CoAu8 (No. 139)
functional: EAM (force field)
remark: not the ground state
atomic volume: 16.3 A^3/atom

Zn2NBr(100) surface (No. 33), t_film = 15.5 Å
functional: vdW-DF-cx
electron affinity: 4.05 eV

MgPtPdAg (No. 47), neutral Pd_Pt, 32 atoms per supercell
functional: SOGGA11
near-Fermi-level density of states (DOS, window half-width ≈ 0.4 eV): 0.412 states/eV per atom

A15 V3Pt, Ru_V, substituted fraction x = 1/24
functional: GGA-PBEsol
near-Fermi-level density of states (DOS, window half-width ≈ 0.4 eV): 1.200 states/eV per atom

Hf3Rh2Co (No. 123), Ir_Rh, 25% Ir substitution
functional: GGA-PBEsol
remark: doubtful: the cells may be in different spin or electronic states, so their differences needn't come from the stated change
unit-cell parameter a: 3.195 Å
c-axis lattice parameter: 9.617 Å
average nearest-neighbor distance at the 14-coordinate dopant site: 2.971 Å
per-atom volume change ΔV/V0: 0.673 %

LiSn3BiTe5, slab model of the (11-20) surface, about 9 Å thick, orientation given in the ordered crystal's axes, with lead in place of the outermost tin
functional: HSE03
valence band maximum below the vacuum level: 4.49 eV

Mg5Y (R32), neutral Mg-on-Y antisite, 24-atom cell
functional: HSE
near-Fermi-level density of states (DOS, window half-width ≈ 0.4 eV): 0.483 states/eV per atom

Mg2Rh2Zn (P4/mbm), (101) surface, 13.2 Å film
functional: r2SCAN+D3(BJ)-ATM
γ_surf: 1.86 J m⁻²